Simulation summary

rev-vdW-DF2 gives Ga substituting for In in InBiO4 (space group P2/c) (1 in 4) (remark: doubtful: it includes the strain energy of another functional's geometry) a substitution energy of -0.3 eV.